* RuRh2Ga3 in P4/mmm, neutral Ru-on-Rh antisite defect (Ru_Rh), 24-atom simulation cell, with respect to the elemental phases: hybrid DFT (HSE06) (remark: doubtful: it includes the strain energy of another functional's geometry) energy of formation 0.92 eV
* Au7GaSn2Sb2 in I4/mmm, neutral Ga-on-Sb antisite defect (Ga_Sb), 24-atom simulation cell, with respect to the elemental phases: SevenNet-0 (machine-learned potential) energy of formation -0.27 eV
* In3PAs2 in Cm, neutral In vacancy (V_In) (site 5 of 6), 36-atom simulation cell, with respect to the elemental phases: DFT-PBEsol (remark: doubtful) energy of formation 3.37 eV
* MgCd2S3 in Cm, neutral S vacancy (site 1 of 6), 36-atom cell, from the pure elements: LAK (remark: doubtful: it includes the strain energy of another functional's geometry) energy of formation 4.07 eV
* AgGeAsO5 in C2/c, neutral O vacancy (V_O) (site 2 of 3), 32-atom simulation cell, with respect to the elemental phases: TM (remark: doubtful: it includes the strain energy of another functional's geometry) energy of formation 1.89 eV
* InGa3Al3As7 in R3m, neutral In-on-Ga antisite defect (In_Ga) (site 1 of 3), 42-atom simulation cell, with respect to the elemental phases: hybrid DFT (HSE06) (remark: doubtful: it includes the strain energy of another functional's geometry) energy of formation 0.27 eV
* Ga2Al2BAs5 in Cm, neutral Al vacancy (site 1 of 2), 30-atom cell, from the pure elements: DFT-PBEsol energy of formation 3.27 eV
* NbNi2 in P63/mmc, neutral Ni vacancy (V_Ni) (site 1 of 2), 36-atom supercell, Ni-rich conditions: DFT-PBEsol energy of formation 1.90 eV
* Pt4Cu3Al3 in P3m1, neutral Pt vacancy (V_Pt) (next to 5 Al, 3 Cu and 3 Pt), 30-atom simulation cell, with respect to the elemental phases: DFT-PBEsol energy of formation 2.30 eV
* InTe, neutral In vacancy (V_In) in a sheet, 36-atom supercell, In-rich conditions: PET-OMat-S (machine-learned potential) energy of formation 1.28 eV
* Sn8GeSi7 in P-4, neutral Sn vacancy (site 1 of 4), 32-atom cell, from the pure elements: SCAN (remark: doubtful: it includes the strain energy of another functional's geometry) energy of formation 3.32 eV
* Zr2Pd4ZnAl in P-3m1, neutral Al vacancy, 72-atom cell, from the pure elements: DFT-PBEsol energy of formation 2.61 eV
* YZrZn in Cmcm, neutral Zn vacancy, 36-atom cell, from the pure elements: hybrid DFT (HSE06) (remark: doubtful: it includes the strain energy of another functional's geometry) energy of formation 1.50 eV
* In3GaAl3P7 in Imm2, neutral In vacancy (V_In) (site 3 of 3), 28-atom simulation cell, with respect to the elemental phases: DFT (r2SCAN) energy of formation 4.75 eV
* LuBiO4 in C2/c, neutral Lu vacancy (V_Lu), 24-atom simulation cell, with respect to the elemental phases: AM05 (remark: doubtful: it includes the strain energy of another functional's geometry) energy of formation 15.00 eV
* La4SnSbSe2 in P2/m, neutral La vacancy (V_La) (next to 1 Sb, 3 Se and 2 Sn), 32-atom simulation cell, with respect to the elemental phases: MACE-MPA-0 (machine-learned potential) energy of formation 3.25 eV